hydroxylated monoclinic HfO2(-111), with 2.3 terminal OH and 2.3 bridging OH per nm², band of the Hf-O stretch of O bonded to Hf and Mo (mixed with the Hf-O stretch of OH bonded to three Hf; the lower in wavenumber of 2 such; one mode per cell) at the reacting site after the step O-H* + O-MoO2Cl* → (O)2MoO2* + HCl (earlier: MoO2Cl2 binds at O-H and loses Cl as HCl), 1.3 nm² cell by r2SCAN+rVV10 (remark: not checked against measurements; other bonds also changed, which the equation doesn't show; the product may have lower forms; less sure, as it couples to atoms that were held) → infrared intensity (per cell, field normal to the surface) 0.8 km/mol
α-cristobalite SiO2(101) with 4.9 single silanols per nm², band of the Si-O stretch of OH bonded to Si (mixed with the bend of OH bonded to Si; motion of the slab's own bonds; 8 modes per cell) at the reacting site after the step O-MoOCl3* + H2O → O-MoOCl2(OH)* + HCl (earlier: MoOCl4 binds at O-H and loses Cl as HCl), 1.6 nm² cell by r2SCAN+rVV10 (remark: not checked against measurements; the product may have lower forms) → infrared intensity (per cell, field normal to the surface) 290 km/mol
Si(111) surface with all other sites capped by H, band of the umbrella of GeH3 bonded to Si (2 modes per cell) at the reacting site after the step Ge2H6(g) → GeH3* + GeH3* (at two neighbouring top atoms (bare Si and bare Si)), computational cell 1.2 nm² in area by r2SCAN+rVV10 (remark: not checked against measurements; the product may have lower forms) → infrared intensity (per cell, field normal to the surface) 130 km/mol
InGaZnO4 (amorphous, surface OH: 6.9 nm⁻²), band of the O-H stretch of OH bonded to two Zn (one mode per cell) at the reacting site before the step O-H* + TiCl4 → O-TiCl3* + HCl, computational cell 1.2 nm² in area by DFT-PBEsol (remark: not checked against measurements; one small patch, and a learned potential made the glass) → infrared intensity (per cell, field normal to the surface) 15 km/mol